Calculated properties

| crystal | system | theory | remark | result |
|---|---|---|---|---|
| uncoated beta-Ga<sub>2</sub>O<sub>3</sub>(010) | ordered monolayer of the alcohol C12H26O (R-OH → RO* + H*, R = dodecyl, H* on a surface anion), 2.91 molecules/nm², 2 per cell | BEEF-vdW on rev-vdW-DF2 geometries | this kind of calculation missed its lab check; such changes were mostly too negative | change in work function on coating (the step in the vacuum level, with no band bending) -1.32 eV |
| wurtzite Al<sub>0.86</sub>B<sub>0.14</sub>N(0001) sandwiched between short-circuited Ti(0001) electrodes | 8 cation monolayers, zigzag-chain minority-cation order, hcp Ti epitaxially strained to the film, single-domain state | r2SCAN+rVV10 | not checked against measurements; an electrode reconstructed; an interface reacted | out-of-plane electric field in the film (negative if it opposes the polarization) 0.0 MV/cm |